InGaZnO4 with an amorphous structure, O atom (neighbours Ga at 1.87 Å (which has 3 O), Ga at 2.00 Å (5 O), In at 2.07 Å (4 O); 2.39 Å from the defect) at an O vacancy (charge +1; the missing O was bonded to 2 In, 1 Ga and 1 Zn; nearest metals Ga at 1.7 Å, In at 2.4 Å, Zn at 2.6 Å, In at 2.8 Å and Zn at 3.2 Å)
functional: LAK on r²SCAN geometries
remark: not checked against measurements; a learned potential made the glass; this form is never the stable one in HSE06
isotropic ¹⁷O hyperfine coupling: -62.5 MHz
principal ¹⁷O hyperfine value (smallest in size): -49.7 MHz
principal ¹⁷O hyperfine value (middle in size): -50.4 MHz
principal ¹⁷O hyperfine value (largest in size): -87.3 MHz